DFT results

| Formula | Symmetry | Case | Theory | Result |
|---|---|---|---|---|
| monoclinic HfO2 | P21/c | C on O's site next to Si on Hf's site, charge +4, at a 3-fold site of O, C1 symmetry | PBEsol at r²SCAN's lattice | mean separation of the defect's carbon atom from 2 neighbouring oxygen atoms 1.283 angstrom; mean separation of the defect's silicon atom from 2 neighbouring oxygen atoms 1.740 angstrom |
| quartz (SiO2) | #154 | carbon-carbon pair (C_O–C_Si), charge state +1, C1 symmetry | PBEsol at r²SCAN's lattice | average distance to 2 neighbouring O atoms from the defect C whose closest O is nearer 1.289 angstrom; length of the C-O bond (the defect's 3rd shortest) 1.335 angstrom |
| monoclinic ZrO2 | P21/c | C on O's site next to Mg on Zr's site, charge +4, at a 3-fold site of O, C1 symmetry | HSE06 at r²SCAN's lattice | mean separation of the defect's carbon atom from 2 neighbouring oxygen atoms 1.259 angstrom |
| β-Ga2O3 | C2/m | C on O's site next to Mg on Ga's site, charge +2, at a 6-fold site of Ga and a 3-fold site of O, C1 symmetry | RPBE at r²SCAN's lattice | mean separation of the defect's carbon atom from 2 neighbouring oxygen atoms 1.399 angstrom |
| alpha-Al2O3 | - | carbon-vacancy pair (C_Al–V_O), charge state +1, C1 symmetry | HSE06 at r²SCAN's lattice | mean separation of the defect's carbon atom from 2 neighbouring oxygen atoms 1.329 angstrom |